{"compound": "RuCo2PtAl4", "space_group": "Cmmm", "method": "r2SCAN+rVV10", "electronic density of states near the Fermi level (within about 0.4 eV) [states/eV per atom]": 0.327}